First-principles data

When CoSi2 thermal ALD (Co(acac)3/purge/SiH4/purge) on the Si-terminated (111) surface of CoSi2 (doses: 10 Pa for 2 s then 100 Pa for 10 s, with 5 s purges, acac: acetylacetonate) is calculated with a mean-field microkinetic model on r2SCAN+rVV10//rev-vdW-DF2 (worse than guessing on published processes) (remark: this model missed its lab check; growth from the precursor alone may be false; the model has no sink for the precursor's carbon, so any that stays limits growth; no growth of CoSi2, with solid SiO2 favoured; that may be false, as this functional puts deposition too far uphill), the net growth per cycle of cobalt at a deposition temperature of 100 °C is 0.00 atoms/nm² and the net growth per cycle of silicon at a deposition temperature of 100 °C is 0.00 atoms/nm².